Formula; Space group; Theory; Cell length a [Å]; Unit cell dimension c [Å]; Theoretical density [g/cm³]; Average distance from each atom to its closest neighbor [Å]; Average distance from Hf to its 15 nearest neighbors [Å]
ordered Hf2Ge0.5Si0.5; No. 97; r²SCAN; 6.576; 5.234; 11.95; 2.744; 3.185